Crystal	Space group	Case	Method	Remark	Result
Hf₃Zr₂CN₄	I4/mmm, #139	substitutional Ta impurity at the Zr site, 1 in 10	r2SCAN+SOC	doubtful	average DOS within approximately ±0.4 eV of the Fermi level 0.261 states/eV per atom
MgTiCu₄	F4̄3m, #216	-	r2SCAN	-	average DOS within approximately ±0.4 eV of the Fermi level 0.622 states/eV per atom
Si₂CGe	Pmc2₁, #26	neutral missing Si atom (site 4 of 4), 32-atom cell	v2-sregTM	-	average DOS within approximately ±0.4 eV of the Fermi level 0.201 states/eV per atom
Rh₇Pt	Fm3̄m, #225	substitutional Zn impurity at the Pt site, 1 in 4	r2SCAN	-	average DOS within approximately ±0.4 eV of the Fermi level 1.326 states/eV per atom
BaNiCu₂	R3̄m, #166	-	r2SCAN	-	average DOS within approximately ±0.4 eV of the Fermi level 0.597 states/eV per atom
6R-TaS2	R3m	In substituting for Ta (site 1 of 2), 1 in 8	r2SCAN	-	average DOS within approximately ±0.4 eV of the Fermi level 0.419 states/eV per atom
Zr₂MoSi₆	C222, #21	neutral missing Zr atom, 36-atom cell	rMS-RPBEl	-	average DOS within approximately ±0.4 eV of the Fermi level 0.336 states/eV per atom
ZrTi₂Pt₉	P4/mmm, #123	substitutional Hf impurity at the Ti site, 1 in 4	r2SCAN	doubtful: the average over energy may be far from the value at the Fermi level itself, and can even change the other way	average DOS within approximately ±0.4 eV of the Fermi level 0.440 states/eV per atom
Nb₃Mo₁₃	Pm3̄m, #221	neutral missing Mo atom (site 4 of 4), 32-atom cell	r2SCAN+D3(BJ)	doubtful	average DOS within approximately ±0.4 eV of the Fermi level 0.590 states/eV per atom
InSbTe₃	P2/m, #10	-	rev-vdW-DF2	-	average DOS within approximately ±0.4 eV of the Fermi level 0.389 states/eV per atom; energy relative to the composition-weighted average of In₂Te₃ and Sb₂Te₃ in their R3̄m forms -0.323 meV per atom
Ga₄NP₂Sb	Pmm2, #25	substitutional Te impurity at the Sb site, 1 in 4	r2SCAN	-	average DOS within approximately ±0.4 eV of the Fermi level 0.119 states/eV per atom
Ti2InGa	P4/mmm	W substituting for Ti, 1 in 16	v2-sregTM	-	average DOS within approximately ±0.4 eV of the Fermi level 0.687 states/eV per atom
YFe₄Ni₈	C2/m, #12	-	r2SCAN+rVV10	-	average DOS within approximately ±0.4 eV of the Fermi level 0.786 states/eV per atom; degree of spin polarisation around E_F -57.71 %; largest single-site spin moment (m_max) 2.903 μB
Nb₃Ir	Pm3̄n, #223	substitutional Ga impurity at the Ir site, 25% Ga	MS-B86bl	-	average DOS within approximately ±0.4 eV of the Fermi level 0.857 states/eV per atom
B₆N₃P₂As	P3m1, #156	neutral missing N atom (site 3 of 3), 48-atom cell	PBEsol	-	average DOS within approximately ±0.4 eV of the Fermi level 0.091 states/eV per atom
Ti₄SiC₂S	P6̄m2, #187	-	optB88-vdW	-	average DOS within approximately ±0.4 eV of the Fermi level 0.382 states/eV per atom
AgCuZnGeTe₄	I4̄, #82	substitutional Ga impurity at the Zn site, 1 in 5	PBEsol	-	average DOS within approximately ±0.4 eV of the Fermi level 0.210 states/eV per atom
BaRh₂Zn₂	I4/mmm, #139	substitutional La impurity at the Ba site, 1 in 5	r2SCAN	-	average DOS within approximately ±0.4 eV of the Fermi level 0.385 states/eV per atom
HfNiAl	P-62m	-	LDA	-	average DOS within approximately ±0.4 eV of the Fermi level 0.487 states/eV per atom
VPd₉Zn₂	P4/mmm, #123	-	LDA	-	average DOS within approximately ±0.4 eV of the Fermi level 0.896 states/eV per atom
V₅Sb₄	I4/m, #87	substitutional W impurity at the vanadium site (12-fold site), 1 in 15	HSE06	-	average DOS within approximately ±0.4 eV of the Fermi level 0.448 states/eV per atom
HfCu4Zn4	I4/mmm	Ga substituting for Zn, 1 in 12	HSE06	-	average DOS within approximately ±0.4 eV of the Fermi level 0.266 states/eV per atom
SrHf3N4	P63/mmc	As substituting for N (6-fold site), 1 in 24	HSE06	-	average DOS within approximately ±0.4 eV of the Fermi level 0.190 states/eV per atom
Ir₃Fe₄	I4/mmm, #139	-	GAM	-	average DOS within approximately ±0.4 eV of the Fermi level 0.810 states/eV per atom; degree of spin polarisation around E_F -10.15 %; largest single-site spin moment (m_max) 2.950 μB